{"compound": "Nb2S5", "space_group": "P21/m", "method": "rVV10", "calculated energy band gap [eV]": 0.6}
{"compound": "GaSnIO6", "space_group": "P312", "method": "BLYP", "calculated energy band gap [eV]": 0.6}
{"compound": "yttrium scandate (YScO3)", "space_group": "R3c, #161", "method": "CAM-B3LYP", "calculated energy band gap [eV]": 9.5, "measured": "YScO3 (amorphous): band gap 6.0 eV (film)"}
{"compound": "NbTaC2", "space_group": "R-3m, #166", "method": "PBEsol+DMFT", "calculated energy band gap [eV]": 0.0}